First-principles data

Within r2SCAN, tetragonal BeAl2SiAs4 in I-42m (remark: doubtful) is found to have an electron effective mass of 0.33 m_e.
Within r2SCAN, trigonal AuPbAs in P3m1 (in the AuSbAs lattice) (remark: doubtful) is found to have a mean Fermi velocity of 9.909 10⁵ m/s.
Within PET-OMat-S (machine-learned potential), Cr4NiGaS8 in F-43m is found to have a formation energy of -0.69 eV/atom.
tetragonal Sr2Ir2AlSi in P4mm (under biaxial strain of -4.5% in the (001) plane, other dimensions fixed) was studied in HSE12 (remark: without LO-TO splitting), where its highest zone-center phonon equals 411 cm-1.
Within PET-OMAD-S (machine-learned potential), cubic NaScRuH6 in F-43m is found to have a formation energy of -0.48 eV/atom.
Within PBEsol, tetragonal TiAu2Zn in I4/mmm (in the TiPd2Zn lattice) is found to have a resistivity from phonons at 300 K (in the basal plane) of 25.47 μΩ cm, a resistivity from phonons at 300 K (along c) of 32.78 μΩ cm, an electron-phonon coupling constant λ of 0.371 and an electrons' mean free path at 300 K of 5.055 nm.
Within HSE06, orthorhombic Fr2Mn2BrCl5 in Amm2 (+2.4% strain along [100], no Poisson relaxation) (remark: not the ground state) is found to have a mean distance to the nearest neighbour of 2.818 Å, a shortest distance from Br to its first shell of neighbours of 2.734 Å and a longest distance from Br to its first shell of neighbours of 2.734 Å.
Within LAK, Mg5In in R32 is found to have a density of states within about 0.2 eV of the Fermi level of 0.402 states/eV per atom.